First-principles data

Task: estimate the r2SCAN+D3(BJ)-ATM result for the neutral Va$_{\mathrm{Ti}}$ defect (site 4 of 4) in Ti$_2$CuAl (P3m1) (supercell of 32 atoms).
Answer: DOS within ~0.4 eV of E$_F$ 0.796 states/eV per atom

Q: What does HSEsol give for F substituting for S (6-fold site) in Nb3S4 (P63/m) (1 in 16)?
A: The DOS within ~0.4 eV of E$_F$ is 0.287 states/eV per atom.

Q: What does DFT-PBEsol give for the P$_{\mathrm{C}}$ defect in La$_2$Ru$_2$CGe$_2$ (C2/m) (on 1 of 4 sublattice sites)?
A: The DOS within ~0.4 eV of E$_F$ is 0.534 states/eV per atom.

Task: estimate the BEEF-vdW result for the neutral Co$_{\mathrm{Mn}}$ defect in MoMn$_2$Co (Fm$\bar{3}$m) (supercell of 32 atoms) (remark: doubtful).
Answer: DOS within ~0.4 eV of E$_F$ 0.700 states/eV per atom, spin polarization around the Fermi energy -3.35 %, total magnetic moment per cell 38.54 Bohr magnetons and largest atomic spin magnetic moment 2.167 Bohr magnetons